gaseous YMe, name: methylyttrium / ωB97X-D3(BJ) / Y–C interatomic distance 2.260 Å
gaseous YMeCl2⁺, doublet, cation of: dichloro(methyl)yttrium / ωB97X-D3(BJ) / Y–C interatomic distance 2.649 Å / Y–Cl interatomic distance (central atom to ligand) 2.358 Å / C–Y–Cl valence angle 100 degrees / chlorine–yttrium–chlorine angle 116 degrees
gas-phase ligand exchange between YCl₃ and Al(CH₃)₃ to form Y(CH₃)Cl₂ and Al(CH₃)₂Cl / ωB97X-D3(BJ) / interatomic distance R(Y-C) of the newly created bond in the first product 2.31 Å / MBO of the newly formed Y–C bond in product 1 0.97 / Y Hirshfeld charge (first product) 0.90 e / length of the new aluminum–chlorine bond in the second reaction product 2.11 Å / Mayer bond order of the new Al-Cl bond in the second product 1.14 / Hirshfeld charge of the aluminum atom in the second product 0.58 e
gaseous YMe2(OH), name: hydroxodimethylyttrium / ωB97X-D3(BJ) / Y–C interatomic distance (central atom to ligand) 2.370 Å / Y–O interatomic distance 2.020 Å / carbon–yttrium–carbon angle 115 degrees / C–Y–O valence angle 120 degrees